Calculated properties

Within PBEsol, MnTeS2 (space group #166) (under biaxial strain of -1% in the (0001) plane) is found to have a strain normal to the (0001) plane of 0.591 %. Within r2SCAN, Nb2V3Fe (space group #166) (under biaxial strain of -0.8% in the (0001) plane) is found to have a strain normal to the (0001) plane of 0.876 %.